DFT results

formula	symmetry	case	functional	remark	result
scission by aqueous HF2⁻ of the Zr–N bond in a Zr(OH)3-NHZr(OH)3 cluster modeling the oxidized surface of zirconium nitride	-	explicit solvation by 3 further H2O, 1 mol dm⁻³ etchant, mechanism in which the metal first coordinates the new ligand	ωB97M-V/SMD//B3LYP-D4	this method missed its lab check; includes the metal's uptake of water; the metal may hold too few waters; forms with a further bridge, which can be much lower, were left out	Gibbs energy of the reactant complex relative to the separated reactants (25 °C) -134.3 kJ/mol; Gibbs energy of the first transition state relative to the separated reactants (Zr-F forms, 25 °C) -117.1 kJ/mol; Gibbs energy of the first intermediate relative to the separated reactants (with the bond whole and a new group other than water on the metal, 25 °C) -180.6 kJ/mol; Gibbs energy of the second transition state relative to the separated reactants (Zr-F forms, 25 °C) -158.7 kJ/mol; Gibbs energy of the second intermediate relative to the separated reactants (with the bond whole and a new group other than water on the metal, 25 °C) -222.1 kJ/mol; Gibbs energy of the third transition state relative to the separated reactants (Zr-N breaks, 25 °C) -157.1 kJ/mol
monoclinic HfO2	-	substitutional Lu impurity at the Hf site adjacent to a substitutional Al impurity at the Hf site, charge -1, spin 1/2, about C1 symmetry, nucleus: Hf with 7 O at 2.07 to 2.21 Å, 3.17 Å from the atom with the most spin	PBEsol on HSE06 geometries	this charge is never the stable one	net spin on the atom (in its Voronoi cell) -0.003 electrons
amorphous In2O3	-	O atom (bonded to 4 In; 3.68 Å from the defect) at interstitial H (charge -1; as a hydroxyl; nearest metals In at 2.5 Å, In at 2.6 Å, In at 2.8 Å, In at 2.9 Å and In at 3.3 Å)	HSE06 on r2SCAN geometries	such values missed their lab check; a learned potential made the glass; it may ionize in a larger cell; metals trap two of the electrons, and in HSE06 such forms are almost never as stable as charge +1; the sign means little, as η is near 1	quadrupole coupling C_Q of ¹⁷O -1.04 MHz
α-In2Se3-type monolayer of AlGaS2Se with S-Al-Se-Ga-S stacking from the bottom	-	reversed form, fourfold metal above, in the cell of the polar form with fourfold metal below	PBEsol with spin-orbit coupling	not checked against measurements	computed band gap 1.11 eV
reaction Rh(cod)(Cp)* + O* → Rh(cyclo[CH2CH2CHCHCH2CHCHCH])(Cp)* + OH* on Rh(211) precovered with 7.9 O per nm²	-	1.78 nm² cell, cod: 1,5-cyclooctadiene	harmonic transition-state theory on r2SCAN+rVV10//rev-vdW-DF2	the same calculation in rev-vdW-DF2 missed its lab check on clean surfaces' barriers; the surface itself rearranges; the layer rearranges into a higher form than its reference, and a lower one may exist; an adsorbate's ring lies on the surface, and has nearly left its metal; the barrier may be too high, as the path starts above the reactants' lowest state; the slab's lower magnetic state isn't used; may be too fast, as any rise to the separated fragments isn't counted	log10 of the forward rate constant in s⁻¹ (200 °C, per site at unit coverages) -2.1; log10 of the forward rate constant in s⁻¹ (300 °C, per site at unit coverages) 1.0; log10 of the forward rate constant in s⁻¹ (400 °C, per site at unit coverages) 3.1
ZnTe	-	substitutional Sn impurity at the Zn site, net spin moment: 1 μB for charge +1, 0 μB for charge 0	HISS	such values missed their lab check	relaxation energy (charge +1, from the geometry of charge 0) 0.29 eV; Huang Rhys factor (charge +1, from the geometry of charge 0) 20; effective phonon energy (charge +1, along the +1/0 configuration coordinate) 14 meV; relaxation energy (charge 0, from the geometry of charge +1) 0.31 eV; Huang Rhys factor (charge 0, from the geometry of charge +1) 21; effective phonon energy (charge 0, along the +1/0 configuration coordinate) 14 meV
bare rutile SnO2(110)	-	band of the antisymmetric Sn-O stretch of O bonded to Hf and three Sn (the higher in wavenumber of 2 such; one mode per cell) at the reacting site after the step HfCl4 → HfCl3* + Cl*, 1.3 nm² cell	PBEsol	such values missed their lab check in r2SCAN+rVV10; the product may have lower forms; less sure, as it couples to atoms that were held	harmonic wavenumber 586 cm-1
Ge DB (Ge_2Si back-bonded) near SiO2/relaxed Si0.25Ge0.75(001)	-	0.5 Å into the Si0.25Ge0.75 from interface 2, total charge 0, reaction: Ge• + HCl → Ge-Cl + H	HISS	one path at one site in one model; the released atom ends up bonded, not free; an end point may not be fully relaxed; the path dips below its start; the reactants have a lower arrangement; not checked against measurements	energy of the initial state relative to the neutral dangling bond alone and HCl in the gas 0.77 eV
Si	-	Al–vacancy pair, lowest-energy structure taken separately for each charge	HSE06	the spin is unsure	lowest principal value of the elastic dipole (positive if it expands the crystal) (charge -1, Fermi level at the valence band top) -23.7 eV; middle principal value of the elastic dipole (positive if it expands the crystal) (charge -1, Fermi level at the valence band top) -6.6 eV; highest principal value of the elastic dipole (positive if it expands the crystal) (charge -1, Fermi level at the valence band top) -6.6 eV
periodic bulk crystal of SnF4	I4/mmm	etch reaction SnF4(s) + 4 HNMe2(g) → Sn(NMe2)4(g) + 4 HF(g)	ωB97M-V//r2SCAN+rVV10	only r2SCAN+rVV10 has a lab check's verdict	overall reaction energy per atom removed 4.09 eV
clean NiAl(110)	-	ordered monolayer of the carboxylic acid C12H24O2 (R-COOH → RCOO* + ½ H2, R = undecyl), grafting density 3.46 molecules/nm², 2 per simulation cell	rev-vdW-DF2	this kind of calculation missed its lab check; such changes were mostly too negative	change in work function on coating -1.57 eV
rutile TiO2	P4_2/mnm	Ti-site vacancy, net spin moment: 2 μB for charge 0, 1 μB for charge -1	DD-r2SCAN + one-dimensional multiphonon theory with HSE06 coupling	one charge is never the lowest (negative U); one vibration describes it poorly; depends on the cell's size; the host also self-traps holes; from an extrapolated curve; other routes probably dominate; such values missed their lab check badly, and real capture can be far faster	direct multiphonon capture cross-section at 300 K (hole capture at charge -1) 1.1e-14 cm²
As2Se3	C2/m	Re on As's site, on the 4i site with 6 Se neighbours at a mean 2.68 Å	r2SCAN+rVV10 with HSE06 band edges	spin-orbit coupling matters here, and is left out; less sure for a partly filled d or f shell; this method missed its lab check	transition level above valence band (+1/-1) 0.81 eV; transition level below conduction band (+1/-1) 0.26 eV
single In adatom at a type-A step edge (square microfacet) of Zn(0001)	-	-	transition-state theory on PBEsol with r2SCAN+rVV10's prefactor	the same calculation in r2SCAN+rVV10 missed its lab check on barriers	rate per path of descending the step by a hop (25 °C) 2e+09 s⁻¹; rate per path of descending the step by a hop (100 °C) 6.6e+09 s⁻¹; rate per path of descending the step by a hop (250 °C) 2.6e+10 s⁻¹
interstitial Ni in amorphous Zr2Al2O7	-	total charge +3, EF halfway between the band edges, sample mean over cells with the metal at each cell's lowest-energy site	r²SCAN	not checked against measurements; a learned potential made the glass	solution energy (against bulk Ni) 2.41 eV; solution energy (against a free Ni atom) -2.18 eV
pair of In2S3 monolayers isostructural with α-In2Se3 and stacked as AbBcA (lower, fourfold side down) and BaCcB (upper, fourfold side up)	-	4 GPa out-of-plane compression, bottom-to-top site notation, anions capitalized	LDA	not checked against measurements; a layer's own planes slip at some shifts, so it may keep its form only by symmetry	interlayer spacing between the facing atomic planes 2.386 Å; electrostatic potential step (vacuum above minus below) 38.1 mV; interlayer shear mode of rigid layers 27.2 cm-1; interlayer breathing mode of rigid layers 46.2 cm-1; mean electrostatic potential at the upper layer's atoms minus the lower's 36.8 mV